compound; symmetry; measured; theory; result
Fe4O5; Cmcm; -; r2SCAN+U; "mass per unit volume 5.58 g/cm3; E_hull (compound itself excluded from the hull) 68 meV/atom"
CuNbO3F; P-1; -; DFT (r2SCAN); "mass per unit volume 5.35 g/cm3; E_hull (compound itself excluded from the hull) 58 meV/atom; atomization energy per atom 5.55 eV atom⁻¹"
AgMgGaSe3; Cm; -; r2SCAN+rVV10; "mass per unit volume 4.84 g/cm3; E_hull (compound itself excluded from the hull) 37 meV/atom; atomization energy per atom 3.48 eV atom⁻¹"
LiCaSb; Pnma; -; r2SCAN+rVV10; "mass per unit volume 3.85 g/cm3; E_hull (compound itself excluded from the hull) -89 meV/atom; atomization energy per atom 3.32 eV atom⁻¹"
CaAlSiO4F; C2/c; -; DFT (r2SCAN); "mass per unit volume 3.44 g/cm3; E_hull (compound itself excluded from the hull) -1 meV/atom; atomization energy per atom 6.26 eV atom⁻¹"
Ba2AgO3; Immm; -; r2SCANh; "mass per unit volume 6.59 g/cm3; E_hull (compound itself excluded from the hull) -44 meV/atom"
beta-mercury(II) sulfide; -; density = 7.712 g/cm³ (metacinnabar, X-ray), cohesive energy = 95 kcal/mol, or 2.06 eV per atom (four-coordinate structure); r2SCAN+rVV10; "mass per unit volume 7.54 g/cm3; atomization energy per atom 2.11 eV atom⁻¹; DOS at E_F 0.004 per eV per atom"
Rb2TeS4; C2; -; r2SCAN+rVV10; "mass per unit volume 3.05 g/cm3; E_hull (compound itself excluded from the hull) 106 meV/atom; atomization energy per atom 3.00 eV atom⁻¹"
scheelite-type potassium tetraoxorhenate(VII); -; density = 4.68 g/cm³ (tetragonal); DFT (r2SCAN); "mass per unit volume 4.73 g/cm3; E_hull (compound itself excluded from the hull) -211 meV/atom; atomization energy per atom 5.35 eV atom⁻¹"
RbK2Au3Sb2; R-3m; -; r2SCAN+rVV10; "mass per unit volume 6.88 g/cm3; E_hull (compound itself excluded from the hull) -13 meV/atom; atomization energy per atom 2.98 eV atom⁻¹"
Cr3P; I-4; density = 6.1 g/cm³ (tetragonal); DFT (r2SCAN); "mass per unit volume 6.01 g/cm3; E_hull (compound itself excluded from the hull) 49 meV/atom; atomization energy per atom 3.72 eV atom⁻¹; DOS at E_F 0.24 per eV per atom"
murchisite (Cr5S6); P-31c; density = 4.26 g/cm³ (trigonal); DFT (r2SCAN); "mass per unit volume 4.11 g/cm3; E_hull (compound itself excluded from the hull) -2 meV/atom; atomization energy per atom 4.17 eV atom⁻¹; DOS at E_F 0.49 per eV per atom"
C6ON2S4F; Cmc21; -; r2SCAN+rVV10; "mass per unit volume 2.28 g/cm3; E_hull (compound itself excluded from the hull) 337 meV/atom; atomization energy per atom 5.12 eV atom⁻¹; DOS at E_F 0.22 per eV per atom"
ordered Sr0.2Ca0.8O; R-3m; -; DFT (r2SCAN); "mass per unit volume 3.77 g/cm3; E_hull (compound itself excluded from the hull) 18 meV/atom; atomization energy per atom 5.59 eV atom⁻¹"
Cu4MnS4; P-43m; -; DFT (r2SCAN); "mass per unit volume 4.74 g/cm3; E_hull (compound itself excluded from the hull) 26 meV/atom; atomization energy per atom 3.84 eV atom⁻¹; DOS at E_F 0.39 per eV per atom"
LiPdGa2; Fm-3m; -; r2SCAN+rVV10; "mass per unit volume 7.46 g/cm3; E_hull (compound itself excluded from the hull) 6 meV/atom; atomization energy per atom 3.55 eV atom⁻¹; DOS at E_F 0.20 per eV per atom"
Y3C2; C2/m; -; optB86b-vdW; mass per unit volume 4.81 g/cm3
RbLa(SeO3)2; C2/c; -; r2SCAN+rVV10; "mass per unit volume 4.61 g/cm3; E_hull (compound itself excluded from the hull) -4 meV/atom; atomization energy per atom 4.71 eV atom⁻¹"
MgTiNi; P4/nmm; -; DFT (r2SCAN); "mass per unit volume 4.62 g/cm3; E_hull (compound itself excluded from the hull) 42 meV/atom; atomization energy per atom 3.91 eV atom⁻¹; DOS at E_F 0.86 per eV per atom"
Sr4Zn3GaH4; Pmm2; -; DFT (r2SCAN); "mass per unit volume 3.94 g/cm3; atomization energy per atom 2.38 eV atom⁻¹; DOS at E_F 0.307 per eV per atom"
Ni4TiGeO8; F-43m; -; DFT (r2SCAN); "mass per unit volume 5.67 g/cm3; E_hull (compound itself excluded from the hull) 0 meV/atom; atomization energy per atom 5.37 eV atom⁻¹"
TbPt3Zn2; P63/mmc; -; DFT (r2SCAN); "mass per unit volume 14.30 g/cm3; E_hull (compound itself excluded from the hull) 18 meV/atom; DOS at E_F 0.38 per eV per atom"
LuFe6Sn6; P6/mmm; -; DFT (r2SCAN); "mass per unit volume 9.01 g/cm3; E_hull (compound itself excluded from the hull) 59 meV/atom; atomization energy per atom 4.05 eV atom⁻¹; DOS at E_F 0.42 per eV per atom"
ScAl(BO3)2; R-3; -; DFT (r2SCAN); "mass per unit volume 3.53 g/cm3; E_hull (compound itself excluded from the hull) 2 meV/atom; atomization energy per atom 6.82 eV atom⁻¹"
Hf2ZrN4; I-42d; -; DFT (r2SCAN); "mass per unit volume 10.98 g/cm3; E_hull (compound itself excluded from the hull) 83 meV/atom; atomization energy per atom 7.14 eV atom⁻¹"
rutile manganous fluoride; P42/mnm; density = 3.98 g/cm³ (given as specific gravity); r2SCAN+U; "mass per unit volume 3.89 g/cm3; E_hull (compound itself excluded from the hull) -209 meV/atom"
ordered Cs0.5Li0.5Cl; P4/nmm; -; DFT (r2SCAN); "mass per unit volume 3.07 g/cm3; E_hull (compound itself excluded from the hull) 7 meV/atom; atomization energy per atom 3.38 eV atom⁻¹"
Ba2NiUO6; Fm-3m; -; DFT (r2SCAN); "mass per unit volume 7.66 g/cm3; E_hull (compound itself excluded from the hull) -13 meV/atom; atomization energy per atom 6.07 eV atom⁻¹"
Fe2Co3Si; Cmmm; -; DFT (r2SCAN); "mass per unit volume 7.85 g/cm3; E_hull (compound itself excluded from the hull) 43 meV/atom; atomization energy per atom 5.00 eV atom⁻¹; DOS at E_F 0.29 per eV per atom"
Pr2Co3RuSi4; P-4m2; -; DFT (r2SCAN); "mass per unit volume 6.91 g/cm3; E_hull (compound itself excluded from the hull) 5 meV/atom; DOS at E_F 0.45 per eV per atom"
Ba5La3S8; R-3m; -; DFT (r2SCAN); "mass per unit volume 4.76 g/cm3; E_hull (compound itself excluded from the hull) 37 meV/atom; atomization energy per atom 5.24 eV atom⁻¹; DOS at E_F 0.37 per eV per atom"
Cs2PtAs2; Cmcm; -; DFT (r2SCAN); "mass per unit volume 5.88 g/cm3; E_hull (compound itself excluded from the hull) -24 meV/atom; atomization energy per atom 3.20 eV atom⁻¹"